{"formula": "KLiCd2Bi2", "sg": "P-3m1", "case": "temperature: 300", "xc": "a constant relaxation time in r2SCAN with spin-orbit coupling", "intrinsic (undoped) thermoelectric power at 300 K [μV K⁻¹]": -48}